the reaction Al(EtCp)Cl2* → Al(EtCp)Cl* + Cl* on Al-terminated NiAl(100) was studied in optB88-vdW//rev-vdW-DF2 (remark: the same calculation in rev-vdW-DF2 missed its lab check; an adsorbate's ring lies on the surface, and has nearly left its metal), where its activation barrier from the adsorbed reactant equals 0.27 eV. Within PBEsol ΔSCF on r2SCAN+rVV10 geometries, a surface O atom (bonded to 2 H and 2 La; donating an H bond to O; 0.1 Å above the adsorbate-free surface's top heavy atom) beside reacted SiMe3Cl (split into C3H9Si (on O) and Cl (on La)) on hydroxylated hexagonal La$_{2}$O$_{3}$(0001) surface at a coverage of 10.0 OH nm⁻² (coverage 0.83 × 10¹⁴ cm⁻²) (remark: its lab check passed, but had no case like this; one of several forms of this termination; the surface is metastable, as it has a lower form; other products may be lower; a little less sure, as it converged slowly) is found to have a core-level O 1s binding energy (from the vacuum level of the adsorbate-free surface, calibrated to one measured line) of 536.69 eV. Within ωB97M-V/SMD//B3LYP-D4, the reaction of HF with Ti(OH)$_{3}$–OTi(OH)$_{3}$ (model compound for TiO$_{2}$) that cleaves the Ti–O linkage in aqueous solution (3 additional explicit waters, etchant concentration 1 mol/L, via initial coordination of the entering group to the metal) (remark: this method missed its lab check; the change with temperature is unreliable; the metal has fewer neighbors than in many solids, so may react far more easily than its film; the metal may hold too few waters; ωB97M-V's barriers on metals are below measured ones; forms with a further bridge, which can be much lower, were left out) is found to have a Gibbs energy barrier at 80 °C (largest rise from the reactants or any minimum reached first) of 44.9 kJ/mol and a log10 of the Eyring rate per bond in s⁻¹ (80 °C, 1 mol/L of etchant) of 6.2. Within r2SCAN+rVV10 with HSE06 band edges, a Bi$_{\mathrm{Te}}$ center in sphalerite-type CdTe (remark: this method missed its lab check) is found to have a highest stable charge of 1 e and a lowest stable charge of -1 e. A C atom (in C6H18N3Zr; bonded to 3 H and N; one of 2 alike) of the adsorbed product of the step O-Zr(NEtMe)3* + NH3 → O-Zr(NH2)(NEtMe)2* + HNEtMe (earlier: Zr(NEtMe)4 binds at O-H and loses NEtMe as HNEtMe) on α-cristobalite SiO$_{2}$(101) with 4.9 Q³ silanols/nm² (coverage 0.61 × 10¹⁴ cm⁻²) was studied in PBEsol ΔSCF on r2SCAN+rVV10 geometries (remark: its lab check passed, but had no case like this; the product may have lower forms), where its core-level C 1s binding energy (from the vacuum level of the adsorbate-free surface, calibrated to one measured line) equals 290.77 eV. Within r2SCAN+rVV10//rev-vdW-DF2, CH$_{2}$OH adsorbed on the Mo(321) surface precovered with 9.0 × 10^14 CO/cm² (lateral cell area: 1.11 nm²) (remark: the same calculation in rev-vdW-DF2 missed its lab check on clean surfaces; the layer rearranges into a higher form than its reference, and a lower one may exist; the layer has a lower arrangement that the search missed; the search may have missed a lower arrangement of the layer) is found to have a formation energy (against CH4(g), H2O(g) and H2(g)) of 0.74 eV and a change in adsorption energy from the clean surface (positive if weaker) of 0.50 eV. Within r2SCAN+rVV10, the ligand transfer F* + Al(NMe2)3 → NMe2* + AlF(NMe2)2, which hands NMe2 to a top Li atom (originally bonded to 5 F) on LiF(100) (A = 1.18 nm² per surface cell) (remark: a surface atom is also pulled from its site; the product has a lower form) is found to have a length of the new N-Li bond in the product of 1.90 Å. Within PBEsol on HSE06 geometries, the Ga$_{\mathrm{Mg}}$-V$_{\mathrm{O}}$ complex in periclase (MgO) (charge 0, spin 1/2, about C4v symmetry, nucleus: Mg with 5 O at 2.06 to 2.11 Å, 2.86 Å from the atom with the most spin, mean of 4 alike) is found to have a quadrupole coupling eQVzz/h of ²⁵Mg of 3.85 MHz and a net spin on the atom (in its Voronoi cell) of 0.051 electrons. Within r²SCAN, the Cl$_{\mathrm{O}}$-Ge$_{\mathrm{Zr}}$ complex in monoclinic ZrO$_{2}$ (defect charge -1, O site with CN = 3, host d(O–Zr) = 2.05–2.16 Å) (remark: such values missed their lab check) is found to have an initial-state O 1s binding-energy shift from the perfect crystal (one atom 2.3 Å from the defect's centre, the lower in value of 2 sorts there) of -0.41 eV, an initial-state O 1s binding-energy shift from the perfect crystal (one atom 2.3 Å from the defect's centre, the higher in value of 2 sorts there) of 0.05 eV, an initial-state O 1s binding-energy shift from the perfect crystal (one atom 2.5 Å from the defect's centre) of -0.63 eV, an initial-state O 1s binding-energy shift from the perfect crystal (one atom 2.6 Å from the defect's centre) of -0.72 eV, an initial-state O 1s binding-energy shift from the perfect crystal (one atom 3.0 Å from the defect's centre) of -0.31 eV and an initial-state O 1s binding-energy shift from the perfect crystal (one atom 3.2 Å from the defect's centre) of 0.05 eV. a shorted capacitor of monoclinic (P21/c) HfO2 (001) between RuAl(110) electrodes (8 cation planes thick, clamped to the polar phase's lattice, twofold axis a along the polar phase's long axis, CsCl-type RuAl strained to fit the film, abrupt single-domain model) was studied in PBEsol on r2SCAN+rVV10 geometries (remark: the same calculation in HSE06 missed its lab check), where its electron barrier (mean of both interfaces) equals 1.29 eV and its hole barrier (mean of both interfaces) equals 2.77 eV. Within HSE, substitutional In on an Hf site near the amorphous HfO$_{2}$/amorphous In$_{2}$O$_{3}$ interface (a-HfO$_{2}$ side, 1.3 Å from interface 1, site with 6 O nearest neighbors) (remark: one site in one model; one charge is only metastable; involves a charge at which the stack's own anions bond to each other; not converged with the cell's size; this method missed its lab check) is found to have a transition level above valence band of amorphous In2O3 (+1/0) of 2.07 eV, a transition level below conduction band of amorphous In2O3 (+1/0) of -0.03 eV, a transition level above valence band of amorphous HfO2 (+1/0) of 2.36 eV and a transition level below conduction band of amorphous HfO2 (+1/0) of 3.20 eV. a symmetric Σ5 [001] tilt grain boundary on the (210) plane of CsCl-type RuAl containing P in place of Al (with 0.84 solute atoms per square nanometre) was studied in RPBE (remark: not checked against measurements), where its segregation energy from the same sort of site in bulk RuAl (negative if bound) (most stable site) equals -0.80 eV. Within DD-RSH-CAM, an Au$_{\mathrm{i}}$ center in BN (F$\bar{4}$3m, no. 216) (remark: a lower state may be missing; spin-orbit coupling matters here, and is left out; less sure for a partly filled d or f shell; a charge may not be stable; the guest may have taken a host atom's site; this method missed its lab check) is found to have a transition level above valence band (+3/+2) of 0.27 eV and a transition level below conduction band (+3/+2) of 6.27 eV. Within r2SCAN+rVV10, a surface Co atom (bonded to 9 Co, and to S of the adsorbate; 0.1 Å above the adsorbate-free surface's top heavy atom; one of 2 alike) beside intact adsorbed BuSH on uncovered (0001) face of cobalt (coverage 1.19 × 10¹⁴ cm⁻²) (remark: at best metastable, as a reacted form is lower) is found to have a shortest bond length Co-Co of 2.43 Å, a longest bond length Co-Co of 2.54 Å and a bond length Co-S (to the adsorbate) of 2.23 Å. An O atom (bonded to 1 In and 2 Ga at 1.85 to 2.10 Å) in amorphous In-Ga oxide (In:Ga = 1:2) (defect-free, quenched sample 6) was studied in HSE06 on r2SCAN geometries (remark: such values missed their lab check; a learned potential made the glass), where its quadrupole coupling C_Q of ¹⁷O equals 4.20 MHz. Within PBE0-D3(BJ) on r2SCAN+rVV10 geometries, one CO2 molecule in amorphous As2Se3 (at one cell's bottleneck, centred 1.16 Å from the nearest atom of the undisturbed glass, closest contact O to As 2.84 Å) (remark: not checked against measurements; a learned potential made the glass) is found to have a barrier to permeation (highest point of the easiest path through the glass, relative to the free gas) of 0.86 eV and a barrier to diffusion (highest point of the easiest path through the glass, relative to the lowest site) of 0.95 eV. tetragonal P42/nmc ZrO$_{2}$ with Y substituting 12.5% of the cation sites and charge-compensating vacancies on 3.12% of the O sites (polar-phase (001) in-plane lattice, ε$_{∥}$ = -2%, this phase in its lowest-energy epitaxial orientation, single quasirandom Zr$_{28}$Y$_{4}$O$_{62}$ supercell) was studied in r2SCAN+rVV10, where its density equals 6.038 g/cm³ and its effective polar phonon frequency equals 257 cm-1. Within DD-r2SCAN, a vacancy of Y in cubic Y2O3 (Ia-3) (on the Y site with 6 O neighbours at a mean 2.28 Å, net spin 3 μB at charge +2 and 2 μB at charge +1) (remark: the spin is unsure; such values missed their lab check) is found to have a relaxation energy (charge +2, from the geometry of charge +1) of 1.33 eV, a Huang Rhys factor (charge +2, from the geometry of charge +1) of 34, an effective phonon energy (charge +2, along the +2/+1 configuration coordinate) of 34 meV, a relaxation energy (charge +1, from the geometry of charge +2) of 1.40 eV, a Huang Rhys factor (charge +1, from the geometry of charge +2) of 34 and an effective phonon energy (charge +1, along the +2/+1 configuration coordinate) of 37 meV. Within r²SCAN, interstitial O near the interface of amorphous ZrO2 on amorphous Al2O3 (0.2 Å into the amorphous Al2O3 from interface 2, bonded to 1 Al + 1 O + 2 Zr at charge 0, bonded to 1 Al + 2 Zr at charge -2) (remark: one site in one model; a metastable level in HSE06; the same calculation in HSE06 missed its lab check) is found to have a transition level above valence band of amorphous ZrO2 (0/-1) of 1.44 eV. Within rev-vdW-DF2, TiCpCl3 adsorbed on Al-terminated γ-TiAl(110) precovered with 17.5 Al per nm² (lateral cell area: 1.37 nm²) (remark: an adsorbed state may be short-lived) is found to have a net Bader charge on the adsorbate of -1.37 e, a work function change on adsorption of -0.36 eV and a highest harmonic wavenumber of the adsorbate of 3160 cm-1. Within r2SCAN-D4//ωB97X-D3(BJ), the product complex of the gas-phase protolysis Hf(N(CH$_{3}$)$_{2}$)4 + HCOOH → Hf(N(CH$_{3}$)$_{2}$)3(HCOO) + HN(CH$_{3}$)$_{2}$ (multiplicity = 1) (remark: not checked against measurements) is found to have an enthalpy at 298 K relative to the separated reactants of -184.3 kJ/mol. A surface Cu atom (bonded to H and O; 0.8 Å below the adsorbate-free surface's top heavy atom) beside reacted SiH3(NiPr2) (split into C6H16NSi (on Cu and O) and H (on Cu)) on pristine Cu$_{2}$O (111) facet (coverage 0.81 × 10¹⁴ cm⁻²) was studied in HSE06 ΔSCF on r2SCAN+rVV10 geometries (remark: its lab check passed, but had no case like this; another termination may be more stable; the surface is metastable, as it has a lower form; includes a rearrangement of the slab; other products may be lower; less sure for a transition metal in a compound), where its core-level Cu 2p3/2 binding-energy shift (relative to the substrate's own line) equals 0.57 eV. inward diffusion of C on ferromagnetic Ni (111) (2.1 C/nm², most stable site at depth ≤ 2.15 Å → most stable site at 2.15–4.3 Å depth) was studied in r2SCAN+rVV10 + harmonic transition-state theory on rescaled rev-vdW-DF2 geometries and vibrations (remark: the same calculation in rev-vdW-DF2 missed its lab check), where its log10 of the rate constant in s⁻¹ (200 °C) equals -11.1, its log10 of the rate constant in s⁻¹ (300 °C) equals -6.9 and its log10 of the rate constant in s⁻¹ (400 °C) equals -3.9. Within r2SCAN+rVV10, the reaction Hf-O + H2 → Hf-H + H-O of one molecule with one Hf-O bond in amorphous Hf2Si2O5N2 (at one 2.11 Å bond picked for a low product, with the attacked Hf bonded to 4 O and 2 N, and the leaving O to 3 Hf at angles of 91° and 122° to the bond) (remark: not checked against measurements; a learned potential made the glass; the search is unsure in glasses with a metal) is found to have an energy of the molecule beside the bond before it reacts (relative to the free gas and the empty glass) of 0.83 eV. An In atom (bonded to 6 O; 3.08 Å from the defect) at an O vacancy with one H 2.2 Å away (charge -1; as H on metal; the missing O was bonded to 1 In, 1 Ga and 2 Zn; the metals nearest to the vacant site are Ga at 1.7 Å, Zn at 1.8 Å, Zn at 2.3 Å, In at 2.4 Å and Zn at 2.9 Å) in amorphous InGaZnO$_{4}$ cooled from the melt at 3 K/ps was studied in r²SCAN (remark: not checked against measurements; a learned potential made the glass; metals trap two of the electrons, and in HSE06 such forms are almost never as stable as charge +1; without the cell's charged background, about 0.2 eV higher per unit of positive charge; with the core hole its sign may differ), where its initial-state In 1s binding-energy shift (relative to its element's mean in the defect-free film) equals -0.19 eV and its initial-state In 1s binding-energy shift (relative to the same atom without the defect) equals 0.08 eV. Within HSE06 on r2SCAN geometries, a Zn atom (bonded to 4 O; 3.40 Å from the defect) at an O vacancy holding two H (charge 0; as two H on metals; the missing O was bonded to 1 In, 1 Ga and 2 Zn; nearest metals Ga at 1.6 Å, Zn at 1.9 Å, In at 2.5 Å, Zn at 2.7 Å and Zn at 3.4 Å) in amorphous In-Ga-Zn-O (In:Ga:Zn = 4:2:3) (remark: such values missed their lab check; a learned potential made the glass) is found to have a quadrupole coupling C_Q of ⁶⁷Zn of 8.6 MHz. oxygen-deficient, lanthanum-doped HfO$_{2}$ in the polar Pca21 structure (compensating vacancies on 3.12% of O sites, dopants on 12.5% of cation sites and filling adjacent cation layers one by one along the c axis) (Hf$_{28}$La$_{4}$O$_{62}$ periodic cell, no epitaxial constraint, relaxed lattice) was studied in r2SCAN+rVV10 (remark: the polar phase is strongly distorted), where its mean Bader charge of La equals 2.14 e, its mean Bader charge of Hf equals 2.72 e and its mean Bader charge of O equals -1.37 e. Within r²SCAN, diffusion of the pair of substitutional Sb and a vacancy on Si sites along the Σ5 (310)[001] symmetric tilt grain boundary in fluorite CoSi2 (remark: not checked against measurements) is found to have a segregation energy from the same defect in bulk CoSi2 (negative if bound) of -2.44 eV. Within rev-vdW-DF2 + harmonic transition-state theory, outward diffusion of F at the Ru/Si-terminated CsCl-type RuSi(110) surface (1.4 F atoms/nm², from its most stable site 2.15 to 4.3 Å deep to that up to 2.15 Å deep) (remark: not checked against measurements; the shallow and deep sites lie at nearly one depth; rough, as the saddle is mainly a motion of other atoms) is found to have a log10 of the rate constant in s⁻¹ (200 °C) of 11.2, a log10 of the rate constant in s⁻¹ (300 °C) of 11.5 and a log10 of the rate constant in s⁻¹ (400 °C) of 11.7. the aqueous equilibrium [V(H2O)6]³⁺ + HPO4²⁻ ⇌ [V(H2PO4)(OH)(H2O)4]⁺ + H2O (ligand, in any protonation state: phosphate) was studied in PBE0-D3(BJ)/SMD//B3LYP-D4 with 12 explicit outer waters (remark: the same calculation in ωB97M-V/SMD missed its lab check; the method's mean absolute error on like measurements is 3.3 log units), where its log10 of the binding constant at 25 °C equals 6.3. Within HSE, the Sr$_{\mathrm{Hf}}$-W$_{\mathrm{Hf}}$ complex in monoclinic HfO$_{2}$ (global-minimum configuration found for each charge state) (remark: the supercell may bias an open shell's anisotropy; it may have changed its form; not checked against measurements) is found to have a transition level above the valence band top at -2% biaxial strain in the (001) plane (-1/-2) of 4.180 eV. Within HSE06 ΔSCF, an In atom (bonded to 1 H at 1.83 Å and 4 O at 2.02 to 2.19 Å; bonded to the added H; 1.3 Å into the amorphous In3GaZn2O8 from the interface) at an O vacancy with added 2 H (charge +2; 1.3 Å into the amorphous In3GaZn2O8 from the interface) in a stack of a-HfO$_{2}$/a-In$_{3}$GaZn$_{2}$O$_{8}$ stack (remark: atoms' shifts narrowly missed their lab check; one small model of the interface) is found to have a core-level In 3d binding-energy shift (relative to the same atom without the defect) of 0.47 eV.